Simulation summary

| Compound | Case | Method | Remark | Result |
|---|---|---|---|---|
| SnO (monolayer, free-standing), defect: V_Sn | - | HSE | the defect holds the carrier little better than the perfect sheet does; the same atoms are lower as another defect; an unsure charge correction; such values missed their lab check | transition level above valence band (+2/+1) -0.12 eV; transition level below conduction band (+2/+1) 4.11 eV; transition level relative to the vacuum level (+2/+1) -6.22 eV |
| layered hexagonal (held flat) AlN with B on 8.33% of the cation sites and Lu on 8.33% of the cation sites | stress-free, one quasi-random Al40B4Lu4N48 cell | HSE06 on r²SCAN+rVV10 geometries | this method missed its lab check | calculated band gap (counting any defect levels) 3.93 eV |
| amorphous Si3N4 surface with 4.3 NH2 nm⁻² and 4.3 NH nm⁻² | reaction Ru(tmm)(CO)3 → Ru(tmm)(CO)2* + CO (Ru(tmm)(CO)3 = tricarbonyl(trimethylenemethane)ruthenium) at a full inhibitor layer of CF3COOH (bound by CF3COOH + NH2* → C2O2F3* + NH3; 3.4 per nm²), lateral cell area: 1.16 nm² | rev-vdW-DF2//r²SCAN+rVV10 | not checked against measurements; its edge-sharing tetrahedra may be unusually reactive; one patch of a glass that a learned potential made; the slab has a lower form | transition-state energy (relative to the separated reactants) 1.98 eV; activation barrier (from the adsorbed state) 2.40 eV; shift of the transition-state energy by the inhibitor (inhibited less uninhibited surface, each at its best site) 1.00 eV; reaction energy (from the separated reactants to the adsorbed products) 1.74 eV; reaction energy (from the separated reactants to the separated products) 1.86 eV |
| gallium nitride | Co_Ga center, charge -1, spin 3/2, about C3v symmetry, nucleus: Ga with 4 N at 1.94 to 1.95 Å, 5.17 Å from the atom with the most spin | HSE | the isotropic part lacks core polarization | isotropic ⁶⁹Ga hyperfine coupling a 0.54 MHz; axial ⁶⁹Ga hyperfine coupling b (A∥ = a + 2b) 0.20 MHz |
| 4H-silicon carbide | F_C center, 4H polytype, charge +1, on the C site with 4 Si at 1.89 Å, atom: Si with 1 F at 1.80 Å and 3 C at 1.82 to 1.86 Å, 1.8 Å from the defect | r²SCAN | - | Bader charge of Si (ground state) 2.77 e; change in the Bader charge of Si (from the perfect crystal) 0.04 e |
| gas-phase ion-pair formation e⁻ + YCl2(NEtMe) → YCl2⁻ + NEtMe⁺ (rearranged) + e⁻ | - | PBE0-D3(BJ)//ωB97X-D3(BJ) | not checked against measurements | thermochemical threshold energy at 0 K 7.58 eV |
| clean C54-TiSi2(001) | C atom (bonded to 3 H and Si, and to Ti of the surface; one of 2 alike) of intact adsorbed SiMe3(NHSiMe3), areal coverage of 0.64 per square nanometer | RPBE ΔSCF on r²SCAN+rVV10 geometries | its lab check passed, but had no case like this; the thin slab distorts; the surface is metastable, as it has a lower form; a bond of the surface opens | core-level C 1s binding energy (from the Fermi level, calibrated to one measured line) 284.64 eV |
| non-crystalline In-Zn oxide of metal composition In:Zn = 1:2 | Zn atom (bonded to 4 O; 3.73 Å from the defect) at an O vacancy (charge 0; the missing O was bonded to 2 In and 2 Zn; nearest metals In at 1.5 Å, Zn at 1.9 Å, In at 2.6 Å, Zn at 3.0 Å and Zn at 3.0 Å) | r²SCAN | such values missed their lab check; a learned potential made the glass | quadrupole coupling C_Q of ⁶⁷Zn 17.6 MHz; field-gradient asymmetry η 0.28 |